DFT results

rhombohedral BaSr2PbF8 (R-3m); r2SCAN; crystal density 5.36 g cm⁻³; ΔE vs. competing phases 11 meV/atom; atomization energy per atom 5.07 eV per atom
tetragonal Zr2AlSi2 (P4/mbm), slab: large; RPBE (remark: −1.53 eV on another face); DFT (RPBE) adsorption energy for O* -1.94 eV
trigonal PtTeSe (P3m1); r2SCAN+D4; bulk modulus B0 55 GPa
tetragonal MgPd2Ag(100) surface (I4/mmm); PBEsol; E_surf 1.4 J m⁻²